Calculated properties

We ran r2SCAN on β-Ga2O3 (C2/m) with 4.17% Nb occupancy of the Ga sublattice (N_Nb = 1.6×10²¹ cm⁻³) (uncharged dopants in a regular array, each next to 6 oxygen atoms, r2SCAN lattice as before doping, mirror-only site symmetry, SOC ignored) (remark: not checked against measurements; dopant states pin the Fermi level, so the carrier count is an estimate) and found that its mean energy of the fourth-lowest majority-spin Nb d level in the conduction band (above the valence band edge) is 4.51 eV, its bottom of the fourth-lowest majority-spin Nb d level in the conduction band (above the valence band edge) is 4.44 eV, its top of the fourth-lowest majority-spin Nb d level in the conduction band (above the valence band edge) is 4.69 eV, its filling of the fourth-lowest majority-spin Nb d level in the conduction band is 0.0 % and its share on Nb of the fourth-lowest majority-spin Nb d level in the conduction band is 75 %.